DFT results

* Al5Ga3P4As4 (space group Cm, No. 8): MS-B86bl (remark: doubtful: it includes the strain energy of another functional's geometry) mixing energy relative to Ga2PAs and Al2PAs in the P21/m structure -9.272 meV per atom